compound; symmetry; case; method; remark; result
Nb5B6; Cmmm, #65; (001) surface on top, current in-plane and orthogonal to [100], single-crystal, purely diffuse surfaces, a the shorter of the a and b axes; r2SCAN + a Boltzmann size-effect model; "not checked against measurements; its bulk resistivity comes from a calculation that missed its lab check"; "resistivity at 295 K for a film thickness of 5 nm 23.4 μΩ·cm; resistivity at 295 K for a film thickness of 10 nm 17.8 μΩ·cm; resistivity at 295 K for a film thickness of 20 nm 14.9 μΩ·cm"
Lu2Ni2In; Cmmm; averaged over orientations, single crystal with fully diffuse surfaces, with the a axis shorter than b; r2SCAN+SOC + a Boltzmann size-effect model; "not checked against measurements; its bulk resistivity comes from a calculation that missed its lab check"; "resistivity at 295 K for a film thickness of 5 nm 38.9 μΩ·cm; resistivity at 295 K for a film thickness of 10 nm 29.4 μΩ·cm; resistivity at 295 K for a film thickness of 20 nm 24.5 μΩ·cm; resistivity at 295 K for a film thickness of 50 nm 21.7 μΩ·cm"
MoCo2B4; Immm; (111) top surface, current in that plane and perpendicular to [1-10], single crystal with fully diffuse surfaces; r2SCAN + a Boltzmann size-effect model; "not checked against measurements; its bulk resistivity comes from a calculation that missed its lab check"; "resistivity at 295 K for a film thickness of 5 nm 38.2 μΩ·cm; resistivity at 295 K for a film thickness of 10 nm 27.3 μΩ·cm; resistivity at 295 K for a film thickness of 20 nm 21.3 μΩ·cm"
LuCu2; Imma, #74; single-crystalline, (110) top surface, in-plane current with I ⟂ [1-11], specularity parameter p = 0 at all surfaces; r2SCAN + a Boltzmann size-effect model; "not checked against measurements; its bulk resistivity comes from a calculation that missed its lab check"; "resistivity at 295 K for a film thickness of 5 nm 43.1 μΩ·cm; resistivity at 295 K for a film thickness of 10 nm 32.7 μΩ·cm; resistivity at 295 K for a film thickness of 20 nm 27.5 μΩ·cm"
HfAu3; Pmmn; (111) top surface, current in that plane and perpendicular to [10-1], single crystal with fully diffuse surfaces, with the a axis shorter than b; r2SCAN + a Boltzmann size-effect model; "not checked against measurements; its bulk resistivity comes from a calculation that missed its lab check"; "resistivity at 295 K for a film thickness of 5 nm 28.3 μΩ·cm; resistivity at 295 K for a film thickness of 10 nm 22.9 μΩ·cm; resistivity at 295 K for a film thickness of 20 nm 20.2 μΩ·cm"
CaNiIn4; Cmcm, #63; no grain boundaries, completely diffuse surface scattering, orientation average; PBEsol + a Boltzmann size-effect model; "not checked against measurements; its bulk resistivity comes from a calculation that missed its lab check"; "resistivity at 295 K for a film thickness of 5 nm 30.3 μΩ·cm; resistivity at 295 K for a film thickness of 10 nm 22.5 μΩ·cm; resistivity at 295 K for a film thickness of 20 nm 18.3 μΩ·cm; resistivity at 295 K for a film thickness of 50 nm 15.8 μΩ·cm"